Within MACE-MPA-0 (machine-learned potential), monoclinic W2VGeSi5 (Cm) (remark: without LO-TO splitting) is found to have an ω_max(Γ) of 386 cm-1.

Within PBEsol, KAgBr2 (P-3m1) (+1.5% biaxial strain in the (0001) plane, other dimensions held) (remark: without LO-TO splitting) is found to have an ω_max(Γ) of 141 cm-1.

A sheet of ZrSe2 was studied in PBE (remark: without LO-TO splitting), where its ω_max(Γ) equals 249 cm-1.

Within PBEsol, tetragonal silver oxide (AgO) (P42/mmc) ((001) in-plane biaxial strain of -0.75%) (remark: without LO-TO splitting) is found to have an ω_max(Γ) of 480 cm-1.

Within MACE-MPA-0 (machine-learned potential), beta-Sn3N4 (remark: without LO-TO splitting) is found to have an ω_max(Γ) of 704 cm-1.

trigonal beryllium cadmium oxide (BeCd3O4) (P3m1) was studied in MACE-MPA-0+D3(BJ) (machine-learned potential) (remark: without LO-TO splitting), where its ω_max(Γ) equals 918 cm-1.

Within MACE-MPA-0 (machine-learned potential), cubic TbZn2Ga intermetallic (Fm-3m) (remark: without LO-TO splitting) is found to have an ω_max(Γ) of 148 cm-1.

Au2O3Br (R-3m) was studied in SevenNet-0 (machine-learned potential) (remark: without LO-TO splitting), where its ω_max(Γ) equals 482 cm-1.

hexagonal close-packed Re (uniaxially strained by +1.6% along [1-100]) was studied in PET-OMat-S (machine-learned potential) (remark: without LO-TO splitting), where its ω_max(Γ) equals 124 cm-1.

tetragonal LiAg2SbI6 (P4/m) was studied in PBE+D3(BJ) (remark: without LO-TO splitting), where its ω_max(Γ) equals 243 cm-1.

trigonal TaW3S7Se (P3m1) was studied in GFN1-xTB (tight binding) (remark: without LO-TO splitting), where its ω_max(Γ) equals 446 cm-1.

rhombohedral Co3NiGeSi3 (R3) was studied in GFN1-xTB (tight binding) (remark: without LO-TO splitting), where its ω_max(Γ) equals 392 cm-1.

montroydite (HgO) ([001]–[100] shear strain: +2.25%) was studied in PBE+D3(BJ) (remark: without LO-TO splitting), where its ω_max(Γ) equals 559 cm-1.

Within LDA, Al4Se3S (P3m1) (remark: without LO-TO splitting) is found to have an ω_max(Γ) of 473 cm-1.

Within PBE, hexagonal SnSiO4 (P63mc) (remark: without LO-TO splitting) is found to have an ω_max(Γ) of 1101 cm-1.

hexagonal Au2AlSn intermetallic (P-6m2) was studied in revPBE (remark: without LO-TO splitting), where its ω_max(Γ) equals 187 cm-1.